Simulation summary

crystal  symmetry  system  method  remark  result
Al  Fm-3m  under a constant hydrostatic pressure of 8 GPa, in tension along [100], other stresses relaxed, stress and strain counted from the hydrostatic state  r2SCAN meta-GGA  past the first instability in r2SCAN  ΔH at tensile strain ε = 17.5% 151.9 meV/atom; ΔH at tensile strain ε = 20% 190.6 meV/atom; ΔH at tensile strain ε = 22.5% 232.2 meV/atom; ΔH at tensile strain ε = 25% 276.3 meV/atom; ΔH at tensile strain ε = 27.5% 322.2 meV/atom; ΔH at tensile strain ε = 30% 369.4 meV/atom
CoSi2  Fm-3m  fluorite-type structure, under a constant hydrostatic pressure of 4 GPa, in tension along [111], other stresses relaxed, stress and strain counted from the hydrostatic state  r2SCAN meta-GGA  the structure may change to another form before the highest stress; past the first instability in r2SCAN  ΔH at tensile strain ε = 25% 352.3 meV/atom; ΔH at tensile strain ε = 27.5% 416.8 meV/atom; ΔH at tensile strain ε = 30% 483.5 meV/atom; ΔH at tensile strain ε = 32.5% 551.4 meV/atom; ΔH at tensile strain ε = 35% 618.6 meV/atom; ΔH at tensile strain ε = 37.5% 682.1 meV/atom